{"compound": "Fe₄Si₅Ge₃", "space_group": "C2, #5", "method": "TPSSh", "alloy formation enthalpy from the P42/mnm parent compounds FeGe₂ and FeSi₂ [meV atom⁻¹]": 15.96}